{"compound": "C9H10ClNO", "space_group": "P-1", "method": "DFT-r2SCAN", "r2SCAN gap without the coupling [eV]": 2.10}
{"compound": "ZrNi2Ir", "space_group": "No. 123", "method": "DFT-r2SCAN", "mean interband ε2 from 800 to 2500 nm": 26}
{"compound": "K2Cu2MgSe4", "space_group": "No. 12", "method": "DFT-r2SCAN", "interband ε2 (3 eV)": 1.0, "interband ε2 (5 eV)": 4.3}
{"compound": "Cs2CuHgF6", "space_group": "I4/mmm", "method": "DFT-r2SCAN", "nearest neighbours (Cu–F) [Å]": 1.91, "nearest neighbours (Hg–F) [Å]": 2.08, "nearest neighbours (Cs–F) [Å]": 3.12}
{"compound": "LiAc2CoO6", "space_group": "No. 139", "method": "r2SCAN+U", "quadrupole coupling size (Co) [MHz]": 169, "highest NQR line (Co) [MHz]": 35.9, "field gradient Vzz (Ac) [×10²¹ V/m²]": -6.06, "field gradient's asymmetry (Ac)": 0.19}
{"compound": "Ca2Pt6SiB", "space_group": "No. 166", "method": "DFT-r2SCAN", "remark": "metallic, and in good metals electrons carry most of the heat", "bulk over shear modulus": 2.92, "longitudinal sound speed [km/s]": 4.33, "transverse sound speed [km/s]": 2.10, "mean sound speed [km/s]": 2.36, "Debye temperature [K]": 272, "minimum lattice thermal conductivity [W/(m K)]": 0.71}
{"compound": "Ba2Sr3Ca4", "space_group": "No. 12", "method": "DFT-r2SCAN", "elastic constant (C46) [GPa]": 0.1}
{"compound": "Sc3CSb", "space_group": "No. 221", "method": "DFT-r2SCAN", "wavelength (dip in reflectance) [nm]": 480, "reflectance (dip in reflectance) [%]": 30}